{"formula": "Si40C44H60 model of a-SiC:H at 42 at% H", "case": "reaction Si-H + HBr → Si-Br + H2 of one molecule with one Si-H bond, at one 1.49 Å bond picked as typical, with the attacked Si bonded to 2 H and 2 C, and the leaving H to 1 Si, at the transition state", "xc": "r2SCAN+rVV10", "remark": "the glass is a bond-switching model", "atoms-in-molecules (AIM) charge on the Si undergoing attack [e]": 2.61, "AIM charge on the departing hydrogen atom [e]": -0.10, "atoms-in-molecules (AIM) net charge of the molecule's bromine [e]": -0.62, "Bader charge on the transferred H atom [e]": 0.02}
{"formula": "hydroxylated anatase TiO2(001) at a terminal OH coverage of 4.7 nm⁻²", "case": "surface O atom (bonded to Ti, and to Si of the adsorbate; accepting an H bond from O; 0.1 Å above the adsorbate-free surface's top heavy atom) beside the adsorbed product of the step O-H* + SiH2Cl2 → O-SiH2Cl* + HCl, surface coverage 0.78 nm⁻²", "xc": "r2SCAN ΔSCF on r2SCAN+rVV10 geometries", "remark": "its lab check passed, but had no case like this; the real surface's full reconstruction is left out; the product may have lower forms", "O 1s binding energy (referenced to the vacuum level of the adsorbate-free surface, calibrated to one measured line) [eV]": 536.67, "oxygen 1s core-electron binding energy shift (ΔCEBE) from the same level in the substrate [eV]": 1.02, "initial-state component of the O 1s binding energy shift with respect to the substrate line [eV]": 0.02, "ΔBE_final(O 1s) vs. substrate peak [eV]": 1.00}
{"formula": "amorphous Ga-Zn oxide (Ga:Zn = 2:1)", "case": "Zn atom (bonded to 3 O; 3.89 Å from the defect) at an O vacancy holding two H (charge +2; as one H on metal and a hydroxyl; the missing O was bonded to 2 Ga and 1 Zn; nearest metals Ga at 1.8 Å, Ga at 1.9 Å, Zn at 3.2 Å, Ga at 3.4 Å and Ga at 3.5 Å)", "xc": "DFT (r2SCAN)", "remark": "not checked against measurements; a learned potential made the glass; without the cell's charged background, about 0.2 eV higher per unit of positive charge; with the core hole its sign may differ", "ΔEB(Zn 1s, initial state) with respect to the pristine-film Zn average [eV]": 0.45, "initial-state Zn 1s core-level shift (CLS) from the same atom's binding energy in the pristine structure [eV]": 0.11}
{"formula": "hydroxylated α-cristobalite SiO2(101) (single silanols, 4.9 OH/nm²)", "case": "C atom (in C9H22N3, which has no bond to the surface; bonded to H, N and 2 C; one of 2 alike) of reacted N,N'-diisopropyl-N'',N''-dimethylguanidine (turned into C9H22N3 (with H from the slab, with no bond to the surface)), surface coverage 0.61 nm⁻²", "xc": "HSE06 ΔSCF on r2SCAN+rVV10 geometries", "remark": "not checked against measurements; other products may be lower", "core-level C 1s binding-energy shift (relative to C bonded to H, N and 2 C in gaseous Hguan, a mean over 2 such atoms) [eV]": 1.01}
{"formula": "alpha-Al2O3", "case": "Hf_Al-C_Al complex, charge +1, spin 1/2, about C3 symmetry, nucleus: Al with 6 O at 1.77 to 2.21 Å, 3.0 Å from the atom with the most spin, mean of 3 alike", "xc": "DD-PBE0 on HSE06 geometries", "remark": "this charge is never the stable one; the isotropic part lacks core polarization", "isotropic ²⁷Al HFCC [MHz]": 5.88, "²⁷Al dipolar hyperfine coupling b (A∥ = a_iso + 2b) [MHz]": 1.11}
{"formula": "a shorted capacitor of polar (Pca21) Hf0.5Zr0.5O2 (001) between O-ended IrO2(100) electrodes", "case": "8 cation planes thick, ordered alloy, rutile IrO2 strained to fit the film, abrupt single-domain model, polarization counted from cubic fluorite, with 1/2 O added and 1/2 H added for each outermost cation at its top interface, polarized toward the top interface", "xc": "r2SCAN+rVV10", "remark": "not checked against measurements", "out-of-plane polarization Pz of the film's central structure, evaluated at zero field with cubic fluorite as the reference [μC cm⁻²]": 55.2, "mid-film strain along the film normal, referenced to bulk with identical in-plane lattice constants [%]": -0.2, "mean out-of-plane polar cation–anion off-centring in the bulk material [Å]": 0.29}
{"formula": "a CuInP2S6-type monolayer of CuGaP2S6 in its polar form", "case": "the polar form is taken with its dipole pointing up, in an applied vertical field D/ε0, positive upward, atoms held fixed, steps are vacuum above minus below, without the applied field's own drop", "xc": "DFT (LDA)", "remark": "not checked against measurements", "electrostatic potential jump at a displacement field of 2 V/nm [mV]": 1457.4}
{"formula": "NiAl", "sg": "Pm-3m, #221", "case": "point defect He_i, a further low-energy site, He surrounded by 2 Ni and 4 Al, offset 1.43 Å from the closest undisplaced Ni position", "xc": "DFT (r2SCAN)", "He Bader charge [e]": -0.20, "V_Bader(He) [Å³]": 4.1}
{"formula": "shorted parallel-plate capacitor made of (0001)-oriented WZ Al0.67Sc0.33N and (111)-oriented, titanium-terminated TiN electrodes", "case": "8 cation planes thick, ordered alloy with zigzag chains of the rarer cation, rock-salt TiN strained to fit the film, single domain, with 1/3 F added for each outermost cation at its top interface, polarized toward the top interface, at the interface that the polarization points away from", "xc": "r2SCAN+rVV10", "remark": "not checked against measurements; the electrode is strained by up to 5.6%", "area-normalised count of contacts from film nitrogen to electrode titanium [per nm²]": 25.3, "shortest distance from a film nitrogen atom to an electrode titanium atom [Å]": 2.23, "average length of interfacial contacts between N atoms of the film and Ti atoms of the electrode [Å]": 2.31, "area-normalised count of contacts from film aluminum to electrode titanium [per nm²]": 14.5, "shortest distance from a film aluminum atom to an electrode titanium atom [Å]": 2.63, "average length of interfacial contacts between Al atoms of the film and Ti atoms of the electrode [Å]": 2.86}
{"formula": "V_O defect in the vicinity of the interface between HfO2/SiO2 and Si0.75Ge0.25(001) coherently strained to Si", "case": "0.3 Å into the Si0.75Ge0.25 from interface 1, the upper (001) face of Si0.75Ge0.25 against SiO2, total charge 0, reaction: Si-Si + H2S → Si-SH + H-Si", "xc": "r2SCAN+rVV10", "remark": "one path at one site in one model; an end point may not be fully relaxed; not checked against measurements", "ΔEIS vs. neutral site + H2S(g) [eV]": -1.31}
{"formula": "amorphous In-Ga oxide (In:Ga = 1:5)", "case": "O atom (bonded to 3 Ga at 1.84 to 2.02 Å), defect-free, quenched sample 3", "xc": "r2SCAN with semicore states", "remark": "such values missed their lab check; a learned potential made the glass", "¹⁷O quadrupolar coupling constant C_Q [MHz]": 3.93}
{"formula": "otherwise uncovered germanium (001) surface with 2×1 periodicity", "case": "reaction SiH2Cl* → SiH2* + Cl* (decomposition of an adsorbed fragment; the group's Cl moves to a surface Ge atom that is three or more bonds from its site, and its Si atom bonds to a surface Ge atom that is two bonds from its site) at the two atoms of one dimer (Ge-SiH2Cl and Sn-Cl), 2.56 nm² surface cell", "xc": "RPBE//r2SCAN+rVV10", "remark": "not checked against measurements; the reference surface relaxed to a lower form", "reaction energy to the product, at the best site found [eV]": 0.19}